| compound | symmetry | case | method | remark | E_surf [J/m²] |
|---|---|---|---|---|---|
| rhombohedral ZrInSeS | R3m | (11-20) surface, 5.4 Å thick | DFT (r2SCAN) | - | 0.54 |
| BaRh2Sn | P63/mmc | (10-10) surface, 11.8 Å film | hybrid DFT (HSE06) | doubtful: it includes the strain energy of another functional's geometry | 1.21 |
| rhombohedral CoCu5Sn6 | R-3 | (11-20) surface, 7.0 Å thick | PET-OMat-S (machine-learned potential) | - | 0.78 |
| MgPtPdAl | F-43m | (110) surface, 8.7 Å film | optB88-vdW | doubtful: it includes the strain energy of another functional's geometry | 1.32 |